* TaMnPt2 (P4/mmm, tetragonal), Nb_{Ta}, 1/8 substitution: PBEsol (remark: doubtful: the average over energy may be far from the value at the Fermi level itself, and can even change the other way) density of states within about 0.4 eV of the Fermi level 0.468 states/eV per atom, spin polarisation near the Fermi level -41.59 %
* Sc2IrNi3 (R-3m): SOGGA density of states within about 0.4 eV of the Fermi level 0.888 states/eV per atom
* Ba2Zn7Al (P-4m2, tetragonal): WC density of states within about 0.4 eV of the Fermi level 0.617 states/eV per atom
* Ta3V3Rh2 (R32, rhombohedral), Va_{Ta}[0], 32-atom host supercell: r2SCAN+SOC density of states within about 0.4 eV of the Fermi level 0.878 states/eV per atom